Task: estimate the PBEsol with a finer k-mesh on r2SCAN+rVV10 geometries result for (111)-oriented polar orthorhombic Hf0.5Zr0.5O2 (space group Pca2_1) between short-circuited (0001)-oriented ruthenium electrodes (6 cation planes thick, ordered alloy, hcp Ru strained to fit the film, abrupt single-domain model, polarization counted from cubic fluorite, polarized from bottom to top, with one added H atom in the top electrode, one per 45 Å², neutral cell) (remark: not checked against measurements).
Answer: formation energy of the added H (relative to H2 at 0 K, uncorrected) -0.04 eV